DFT results

Within HSE12s, Rh-site Ni (Ni_Rh) (next to 4 Rh, 8 Ti and 2 V) in monoclinic Ti-V-Rh compound Ti6VRh5 in C2/m (1 out of 15) is found to have an electronic density of states near the Fermi level (within about 0.4 eV) of 0.504 states/eV per atom.

Within r2SCAN+SOC, the (11-20) surface of RhPt3 in R-3m (8.2 Å film) is found to have an electronic density of states near the Fermi level (within about 0.2 eV) of 1.682 states/eV per atom.

A neutral In-site vacancy (V_In) (site 1 of 3) in monoclinic In3Al2N3As2 in Cm (30-atom simulation cell, with respect to the elemental phases) was studied in OFR2 (remark: doubtful: it includes the strain energy of another functional's geometry), where its ΔE_f equals 2.01 eV.

cubic Zr-Ir-Ni-Al compound ZrIrNiAl in F-43m was studied in DFT (r2SCAN), where its average volume per atom equals 15.1 Å³/atom.